Q: What does r2SCAN+rVV10 give for one triplet O2 molecule in B/P co-doped amorphous silica (3 B and 2 P per 14 Si, Si₂₈B₆P₄O₇₅ supercell) (remark: not checked against measurements; the glass is a bond-switching model; the search can miss sites where the gas takes an electron or reacts)?
A: The median E_a for permeation (highest transition state on the easiest route through the glass vs. the free gas, n = 5 cells) is 0.46 eV, the ZPE-corrected E_a for permeation (energy maximum on the lowest-barrier route through the amorphous solid, relative to the free gaseous permeant, median of 5 cells) is 0.51 eV, the median diffusion activation energy E_D (5 cells, maximum along the most favourable pathway through the glass, measured from the most stable site) is 0.71 eV and the diffusion barrier including zero-point energy, from the lowest-energy site to the top of the easiest path through the glass (median over 5 cells) is 0.73 eV.